Computed values

r2SCAN+rVV10 run on Ge11MoTe8Se4 (P3m1), (01-11) surface finished: surface energy = 0.3 J/m2
r2SCAN+rVV10 run on Ru2TaIn (Fm-3m), (100) surface finished: surface energy = 3.1 J/m2
r2SCAN run on NdLa3Si4O5N6 (P213) finished: mean atomic volume = 14 Å³/atom
r2SCAN run on BiHf4Zr3O16 (P1), (212) surface finished: surface energy = 1.2 J/m2
the study of adsorption in HSE06 (starting from r2SCAN's structures) run on Au2Cu4Te (P4/nmm), (001) face finished: H adsorption energy (HSE06) = 1.13 eV, HSE06 adsorption energy of CO = -0.49 eV, HSE06 adsorption energy difference E_ads(H) − E_ads(CO) = 1.62 eV
r2SCAN run on Al3Co (Cmcm), spin-restricted finished: incompressibility = 134 GPa
r2SCAN run on RhNi2Mg3La3 (P-62m), (21-30) face, spin-restricted finished: surface energy = 0.9 J/m2
HSE06 run on MoNb2O8 (P1) finished: calculated direct gap Eg^dir = 3.98 eV, calculated E_gap with SO coupling = 3.47 eV, density = 4.43 g cm⁻³, energy above the convex hull of competing phases = 10 meV atom⁻¹
r2SCAN run on IrGe2 (Fm-3m), (111) face finished: E_vac − EF = 4.8 eV
DD-r2SCANH with spin-orbit coupling run on RbGaH3 (P21/c) finished: DD-r²SCANH Eg(min. direct) − Eg(fundamental) = 0.12 eV
HSE06 run on La4O4TeS (P-3m1) finished: calculated Eg = 2.0 eV
r2SCAN, against HSE06's band edges run on Ca4P2O (I4/mmm), interstitial H atom (H_{i}) finished: depth of the donor charge transition level from the CBM = 0.89 eV, acceptor charge transition level referenced to the VBM = 1.16 eV, depth ΔE of the deepest defect level from the closer of Ec and Ev = 0.89 eV